{"compound": "La2GaN3", "space_group": "C2/c", "system": "(010) surface, against: GaN", "method": "r2SCAN+rVV10", "remark": "about 1.5 eV more on a face of like energy", "ionisation energy I at the semilocal level [eV]": 2.51, "EA (semi-local DFT) [eV]": 0.44}
{"compound": "Cs2HfI4Br2(11-1) surface", "space_group": "C2/m", "method": "r2SCAN+rVV10", "remark": "about 0.4 eV more on a face of like energy", "ionisation energy I at the semilocal level [eV]": 5.76, "EA (semi-local DFT) [eV]": 3.30}
{"compound": "Cs2HfI4Cl2(101) surface", "space_group": "I4/mmm", "system": "against: water", "method": "r2SCAN+rVV10", "remark": "about 0.3 eV more on a face of like energy; the crystal distorts in a learned potential", "ionisation energy I at the semilocal level [eV]": 5.75, "EA (semi-local DFT) [eV]": 3.30}
{"compound": "CsDyO2(0001) surface", "space_group": "P63/mmc", "method": "r2SCAN", "remark": "4f levels left out", "ionisation energy I at the semilocal level [eV]": 1.97, "EA (semi-local DFT) [eV]": -1.34}